According to PET-OMat-S (machine-learned potential), Ta3Cr [P4/mmm] (+2% biaxial strain in the (100) plane) (remark: without LO-TO splitting) has a highest optical phonon frequency at Γ of 245 cm^-1.